DFT results

With PBEsol, we obtain for LuHfMnNi2 in Pmmn, no. 59 ((2+2) SL) an atomic volume of 15.8 Å^3/atom.
Calculations on CeSnO4 in R-3m (1 + 1 superlattice) with PBEsol+D3(BJ)+SOC yield an atomic volume of 12.0 Å^3/atom.
With HSE06, we obtain for Hf2Zr2C2SeS in P3m1, no. 156 ((2+2) SL) an atomic volume of 15.5 Å^3/atom.
With r2SCAN, we obtain for VMoWSi3C6 in P3m1 (2 + 2 superlattice) an atomic volume of 11.4 Å^3/atom.